DFT results

kalsilite (KAlSiO4) (space group P63), In substituting for Si, 1 in 6 by r²SCAN => net spin magnetization integrated over the cell 1.001 μ_B, highest spin moment of any atom 0.119 μ_B
AlBNP (space group R3m), neutral native phosphorus interstitial, 28-atom cell by B3LYP (remark: doubtful) => net spin magnetization integrated over the cell 0.000 μ_B, highest spin moment of any atom 0.000 μ_B
ordered W0.75Mo0.25S0.5Se1.5 (space group P3m1), antimony substituting for selenium (site 6 of 6), 5.56% Sb by PBE+D3(BJ) (remark: doubtful) => net spin magnetization integrated over the cell 0.147 μ_B, highest spin moment of any atom 0.021 μ_B
ordered Cd0.75Zn0.25S0.5Se0.5 (space group P1), neutral zinc vacancy, 32-atom cell by PBE+D3(BJ) (remark: doubtful: the moment doesn't fit the electron count, so bands are partly filled on this k-mesh) => net spin magnetization integrated over the cell 0.654 μ_B, highest spin moment of any atom 0.077 μ_B